{"formula": "W4NbS8Se2", "sg": "Cm", "case": "neutral Va_S defect (site 1 of 8), 30-atom cell", "xc": "optB88-vdW", "density of states within about 0.4 eV of the Fermi level [states/eV per atom]": 0.299}
{"formula": "CoNbTi2", "case": "(110) thin film, about 8 Å thick (on the ordered crystal's own axes)", "xc": "r²SCAN", "work function [eV]": 4.2}
{"formula": "Ge3SSeTe (010) surface", "sg": "Cm", "case": "4.0 Å film", "xc": "GGA-PBEsol", "calculated band gap [eV]": 0.9}
{"formula": "Mg2Ag3In", "sg": "Cmmm", "xc": "HSE", "density of states within about 0.4 eV of the Fermi level [states/eV per atom]": 0.217}
{"formula": "Sn2Hf3S5Se5", "sg": "P3m1", "case": "Ga_Sn defect (site 2 of 2), 1 in 6", "xc": "HSE", "remark": "doubtful: the run may have ended in a false, metastable or unconverged electronic or spin state", "calculated widest gap near the Fermi level [eV]": 0.832, "net spin moment of the cell [μB]": 0.000, "largest spin moment on one atom [μB]": 0.001}
{"formula": "Zn9Ti2La", "sg": "C2/m", "xc": "WC", "density of states within about 0.4 eV of the Fermi level [states/eV per atom]": 0.544, "spin polarisation near the Fermi level [%]": -9.06, "largest spin moment on one atom [μB]": 1.146}
{"formula": "MoBaF6", "case": "(11-20) thin film, about 11 Å thick (on the ordered crystal's own axes), with H for the outermost F", "xc": "HISS", "ionization energy [eV]": 7.3}
{"formula": "Ni3Co4Fe3Mn2", "sg": "Cm", "case": "neutral Ni_Fe defect (next to 5 Co, 6 Fe and 1 Ni), 36-atom cell", "xc": "r²SCAN", "density of states within about 0.4 eV of the Fermi level [states/eV per atom]": 0.785, "spin polarisation near the Fermi level [%]": -50.76, "net spin moment of the cell [μB]": 68.42, "largest spin moment on one atom [μB]": 3.150}